Calculated properties

| formula | symmetry | functional | remark | result |
|---|---|---|---|---|
| MgCrO3 | P-1 | r2SCAN+U and HSE06 | - | electronic dielectric constant 4.87; lattice contribution to the static dielectric constant 10.4; RI 2.21; refractive index anisotropy (Δn) 0.373; normal-incidence reflectivity from ε_∞ 0.142; electronic polarizability 6.60 Å³ per formula unit |
| Ba3LaRu2O9 | P63/mmc | r2SCAN and PBEsol+U | has imaginary modes | electronic dielectric constant 6.86; RI 2.62; refractive index anisotropy (Δn) 0.579; normal-incidence reflectivity from ε_∞ 0.200; electronic polarizability 36.7 Å³ per formula unit; highest longitudinal-optic (LO) polar mode frequency 708 1/cm |